Simulation summary

A Ga atom (bonded to 5 O; 3.29 Å from the defect) at an O vacancy (charge 0; the missing O was bonded to 2 In and 1 Zn; nearest metals In at 1.8 Å, Zn at 2.2 Å, In at 2.5 Å, Ga at 3.3 Å and In at 3.6 Å) in low-density amorphous InGaZnO$_{4}$ (4.75 g/cm³) was studied in LAK on r2SCAN geometries (remark: such values missed their lab check; a learned potential made the glass; includes a lasting rearrangement of the glass), where its NQCC C_Q for Ga-71 equals 12.4 MHz.